First-principles data

Formula; Symmetry; System; Theory; Remark; Calculated bandgap energy [eV]; observed
AlPt2Si; P21/m, no. 11; -; r2SCAN; -; 0.00; -
TaNbS; P4mm; -; vdW-DF3-opt1; -; 0.00; -
Al3S2; R-3m, no. 166; -; MS2; -; 0.00; -
CoHf5Os4; P4/mmm, no. 123; +1.5% (001) biaxial strain; AM05; -; 0.00; -
F6MgTi; P-31c, no. 163; -; LDA; -; 4.73; -
vacancy-ordered double perovskite Br6Rb2Se; -; -; HSE06; -; 2.67; -
cubic BaO3Pb; Pm-3m, no. 221; -; MS2; -; 0.00; -
hexagonal GaInO3; -; +2.25% shear, axes [11-20] and [0001]; PBEsol; -; 1.53; unstrained GaInO3 (β-Ga2O3 type, C2/m): band gap = 3.3 eV (approximate)
Co4Ga3Sn; R-3m, no. 166; -; MVS; -; 0.00; -
Y2Pt3Pd3; Pmmm; on the lattice of Sc2Pt3Pd3; WC; -; 0.00; -
O2Si; Cc, no. 9; +1.5% shear, axes [010] and [001]; GLLB-SC; -; 10.14; unstrained O2Si (phase not stated): band gap = 9.0 eV (300 K)
Au2MoO4; Fd-3m; -; HSE06; -; 1.98; -
S3SeZn4; P-4m2, no. 115; -; B3PW91; -; 3.36; -
C4H20Cl6Ir2O6; P-1, no. 2; -; r²SCANh; -; 3.40; -
C34H22S4; C2/m, no. 12; at a pressure of 0.5 GPa; HSE06+D3(BJ); -; 1.18; -
C8H18N2O4; C2/m, no. 12; -; ωB97X; -; 12.00; -
Cu3KP2Rb2; R-3m, no. 166; -; HSE06; -; 2.13; -
C7H8N4Te; P21, no. 4; -3% (010) biaxial strain; HSE06+D3; -; 2.37; -
Cd6S2Se3Te; Cm, no. 8; +1.6% (001) biaxial strain; evGW@r²SCAN; -; 1.35; -
Au2AlInS4; P2221; on the lattice of Au2ScInS4; HSE06; -; 1.49; -
Hf2Mn6B; Fm-3m; -; vdW-DF2; -; 0.00; -
NbO3Sr; P63mc, no. 186; at a pressure of 15 GPa; vdW-DF2; -; 0.00; -
FNS; P-421c, no. 114; at a pressure of 2 GPa; HSE06+D3(BJ); -; 4.75; -
CrAl3; I4/mmm; -; LDA; not the ground state; 0.00; -